Computed values

| compound | symmetry | case | functional | calculated energy band gap [eV] | measured |
|---|---|---|---|---|---|
| ZrO$_{2}$ | #225 | at 16 GPa | HSE | 5.29 | ZrO2 (cubic fluorite, Fm-3m) at ambient pressure: band gap = 5.8 eV (indirect) |
| ordered AlTa$_{0.5}$Nb$_{0.5}$O$_{4}$ | #71 | - | GGA-PBE | 1.58 | - |